bare (110) face of tungsten, (cyclopentadienyl)tris(dimethylamido)hafnium adsorbed on a full inhibitor layer of N,N-dimethylaniline (bound by PhNMe2 → C8H10N* + ½ H2; 2.0 per nm²), 1.48 nm² cell, gas at 10 Pa
functional: transition-state theory on r2SCAN+rVV10
remark: not checked against measurements; with estimated vibrations
log10(equilibrium coverage) of the molecularly adsorbed species at 250 °C, as a fraction of sites and with reactions neglected: -7.1

bare (0001) face of ruthenium, HfCl4 adsorbed on a full inhibitor layer of bis(dimethylamino)dimethylsilane (bound by SiMe2(NMe2)2 → SiC6H17N2* + ½ H2; 1.9 per nm²), less one molecule per cell,, 1.57 nm² cell, gas at 10 Pa
functional: transition-state theory on r2SCAN+rVV10
remark: not checked against measurements; with estimated vibrations
log10(equilibrium coverage) of the molecularly adsorbed species at 250 °C, as a fraction of sites and with reactions neglected: 0.0

non-crystalline Si₃N₄ with 4.3 surface NH₂ and 4.3 surface NH per square nanometer, 3-hexyne adsorbed, 1.16 nm² cell, gas at 10 Pa
functional: transition-state theory on rev-vdW-DF2//r2SCAN+rVV10
remark: not checked against measurements; one patch of a glass that a learned potential made; the slab has a lower form
log10(equilibrium coverage) of the molecularly adsorbed species at 250 °C, as a fraction of sites and with reactions neglected: -6.8

bare Cu(111), dichlorobis(cyclopentadienyl)hafnium adsorbed on a full inhibitor layer of acetic acid (bound by AcOH → C2H3O2* + ½ H2; 6.7 per nm²), 1.48 nm² cell, gas at 10 Pa
functional: transition-state theory on rev-vdW-DF2//r2SCAN+rVV10
remark: not checked against measurements; with estimated vibrations
log10(equilibrium coverage) of the molecularly adsorbed species at 250 °C, as a fraction of sites and with reactions neglected: -11.1

bare TiN(100), MoCl5 adsorbed on a full inhibitor layer of CF3COOH (bound by CF3COOH → C2O2F3* + ½ H2; 5.6 per nm²), 1.78 nm² cell, gas at 10 Pa
functional: transition-state theory on rev-vdW-DF2//r2SCAN+rVV10
remark: not checked against measurements; with estimated vibrations
log10(equilibrium coverage) of the molecularly adsorbed species at 400 °C, as a fraction of sites and with reactions neglected: -11.7

amorphous Al₂O₃ with 7.2×10¹⁴ OH/cm², methanethiol adsorbed, 1.11 nm² cell, gas at 10 Pa
functional: transition-state theory on rev-vdW-DF2//r2SCAN+rVV10
remark: not checked against measurements; one patch of a glass that a learned potential made; the slab has a lower form
log10(equilibrium coverage) of the molecularly adsorbed species at 250 °C, as a fraction of sites and with reactions neglected: -6.2

hydroxylated monoclinic ZrO2(-111), with 4.5 bridging OH per nm², MoCl5 adsorbed on a full inhibitor layer of butylphosphonic acid (bound by BuPO3H2 + OH* → PC4H10O3* + H2O; 4.5 per nm²), less one molecule per cell,, 1.33 nm² cell, gas at 10 Pa
functional: transition-state theory on optB88-vdW//r2SCAN+rVV10
remark: not checked against measurements; the reference layer relaxed to a lower form; with estimated vibrations
log10(equilibrium coverage) of the molecularly adsorbed species at 400 °C, as a fraction of sites and with reactions neglected: -6.7

(101) surface of α-cristobalite SiO₂ at a coverage of 4.9 NH₂ nm⁻², HfCl4 adsorbed, 1.63 nm² cell, gas at 10 Pa
functional: transition-state theory on ωB97M-V//r2SCAN+rVV10
remark: not checked against measurements; the slab has a lower form; the surface is metastable, as it has a lower form
log10(equilibrium coverage) of the molecularly adsorbed species at 250 °C, as a fraction of sites and with reactions neglected: 0.0

amorphous WO3 with 4.1 OH per nm² (a model of tungsten's native oxide), tetrakis(dimethylamido)hafnium adsorbed on a full inhibitor layer of trimethoxy(propyl)silane (bound by Si(nPr)(OMe)3 + H* → SiC5H13O2* + CH4O; 2.0 per nm²), 1.46 nm² cell, gas at 10 Pa
functional: transition-state theory on rev-vdW-DF2//r2SCAN+rVV10
remark: not checked against measurements; its electronic state is in doubt; may be too low, as electrons probably enter the slab's coarsely sampled conduction band; one patch of a glass that a learned potential made; the adsorbed precursor has a lower state, perhaps behind a barrier; with estimated vibrations
log10(equilibrium coverage) of the molecularly adsorbed species at 250 °C, as a fraction of sites and with reactions neglected: -17.7

amorphous HfO₂ with 6.7×10¹⁴ OH/cm², H2O adsorbed on a full inhibitor layer of ethanol (bound by EtOH + OH* → C2H5O* + H2O; 5.9 per nm²), 1.19 nm² cell, gas at 10 Pa
functional: transition-state theory on rev-vdW-DF2//r2SCAN+rVV10
remark: r2SCAN+rVV10 missed its lab check on layers' densities and losses; one patch of a glass that a learned potential made; the reference surface relaxed to a lower form
log10(equilibrium coverage) of the molecularly adsorbed species at 250 °C, as a fraction of sites and with reactions neglected: -3.5

bare (110) face of molybdenum, bis(cyclopentadienyl)dihydridomolybdenum adsorbed on a full inhibitor layer of aniline (bound by aniline → C6H6N* + ½ H2; 2.6 per nm²), 1.54 nm² cell, gas at 10 Pa
functional: transition-state theory on rev-vdW-DF2//r2SCAN+rVV10
remark: not checked against measurements; with estimated vibrations
log10(equilibrium coverage) of the molecularly adsorbed species at 250 °C, as a fraction of sites and with reactions neglected: -7.4

amorphous TiO₂ with 4.1×10¹⁴ OH/cm², tetrakis(dimethylamido)hafnium adsorbed on a full inhibitor layer of butanethiol (bound by BuSH + OH* → C4H9S* + H2O; 2.7 per nm²), less one molecule per cell,, 1.46 nm² cell, gas at 10 Pa
functional: transition-state theory on HSE06-D3(BJ)//r2SCAN+rVV10
remark: not checked against measurements; one patch of a glass that a learned potential made; with estimated vibrations
log10(equilibrium coverage) of the molecularly adsorbed species at 250 °C, as a fraction of sites and with reactions neglected: -0.5